Within WC, a neutral missing Y atom (V_Y) in yttrium indium oxide [R32] (30-site supercell, all Δμ = 0 relative to the elemental phases) (remark: doubtful: it includes the strain energy of another functional's geometry) is found to have a defect formation enthalpy ΔHf of 13.7 eV.

Within revPBE, a Fe dopant on a Zn site (Fe_Zn) in ordered Mg₀.₅Zn₀.₅O [R3m] (+3% equibiaxial strain in (0001) ∥ cubic {111}, replacing 1 in every 7) (remark: doubtful: the moment doesn't fit the electron count, so bands are partly filled on this k-mesh) is found to have a M_tot per cell of 4.116 μ_B and a maximum local spin moment of 3.680 μ_B.

Within DFT-PBE, a (100) film of GaAl2As3 (about 8 Å thick ({110} on the underlying cubic axes), with P for the outermost As) is found to have a CBM depth below vacuum of 4.2 eV.

Within DFT-PBEsol, the (0001) PtMn₃ surface [P6₃/mmc] (film thickness 5.9 Å) (remark: doubtful) is found to have a DOS at EF of 1.577 states/eV per atom.